Calculated properties

crystal; case; functional; remark; result
H-covered Si(001)-2×1 with unrebonded SB steps; reaction SiCl2(g) + H* → SiHCl2* (insertion in a surface bond) at a surface Si atom at a step's edge, 4.73 nm² cell; rev-vdW-DF2//r2SCAN+rVV10; not checked against measurements; "transition-state energy relative to the adsorbed state 0.67 eV; relative energy of the transition state (zero = separated reactants) 0.20 eV; energy barrier of the reverse step 1.64 eV; energetic span δE, max(E_j − E_i) with state j after state i 0.67 eV"
amorphous SiO2 with 4.1×10¹⁴ F atoms/cm²; "etch step (*O)2SiF2 + Cl(g) → (*O)SiClF2 + *O• (Cl• breaking the Si-O back bond, from the Si side; once the site has reacted with 1 HF), at a site where one Si atom starts bonded to F at 1.56, F at 1.57, O at 1.60, O at 1.60 Å, 1.45 nm² cell"; HSE06-D3(BJ)//r2SCAN+rVV10; "this method missed its lab check on barriers; one patch of a glass that a learned potential made; one site of one small amorphous model; semilocal DFT tends to lower or remove radicals' barriers; the surface is metastable, as it has a lower form"; "ΔE‡ relative to the adsorbed state 1.28 eV; E_b,rev 0.06 eV; highest overall barrier between any state and a later state on the energy profile 1.28 eV"
H-covered Si(001)-2×1, with its top layer of Ge; reaction H* + H* → H2(g) (recombinative desorption) with one atom from each of two neighbouring top atoms that aren't dimerised (GeH-H and GeH-H), 2.36 nm² cell; RPBE//r2SCAN+rVV10; "r2SCAN+rVV10 missed its lab check on barriers; a lower path may exist"; "ΔE‡ 1.93 eV; reverse activation barrier measured from the adsorbed final state 2.27 eV"
β-Si3N4(0001) with a NH2 coverage of 6.0 nm⁻² and a NH coverage of 6.0 nm⁻²; etch step (*N)2(*NH)Si(NH2) + H2O(g) → (*N)2(*NH)Si(OH) + NH3(g) (H2O replacing NH2), 1.50 nm² cell; HSE06-D3(BJ)//r2SCAN+rVV10; r2SCAN+rVV10 missed its lab check on barriers; "ΔE‡ relative to the adsorbed state 1.61 eV; apparent activation barrier relative to the separated reactants 1.20 eV; reverse reaction barrier with the products still adsorbed 2.12 eV"
amorphous Al2O3 with 7.2 F per nm²; reaction F* + aniline → NHPh* + HF, 1.11 nm² cell; ωB97M-V//r2SCAN+rVV10; "r2SCAN+rVV10 missed its lab check on barriers; includes a rearrangement of the surface; one patch of a glass that a learned potential made; the slab has a lower form"; ΔE‡ (from the adsorbed state) 2.34 eV